[GLLB-SC] Al₂S₃ (aluminium sulphide) [Cm], on the lattice of Ga2S3: computed band gap = 3.84 eV [measured: unstrained Al2S3 (α, P61): band gap = 4.1 eV (300 K)]